{"formula": "V2NbC2", "sg": "#166", "case": "neutral vacant vanadium site (Va(V)), 35-atom cell", "xc": "PBEsol", "DOS within ~0.4 eV of E_F [states/eV per atom]": 0.535}